Simulation summary

With r2SCAN, we obtain for a Zn atom (bonded to 4 O; to 5 O without the defect; 3.44 Å from the defect) at an O vacancy (charge 0; the missing O was bonded to 2 In and 1 Zn; nearest metals In at 1.6 Å, In at 1.9 Å, Zn at 3.4 Å, Zn at 3.4 Å and Zn at 3.5 Å) in InGaZnO4 in a low-density amorphous state at 5.53 g/cm³ (remark: not checked against measurements; a learned potential made the glass; with the core hole its sign may differ) an initial-state Zn 1s binding energy relative to the average for zinc in the defect-free film of 0.28 eV and an initial-state chemical shift of the Zn 1s XPS binding energy from the same atom's defect-free value of 0.28 eV.